First-principles data

HSE06, corrected for spin-orbit coupling predicts that CaBi2 (Cmcm) has an enthalpy of formation of -0.58 eV/atom.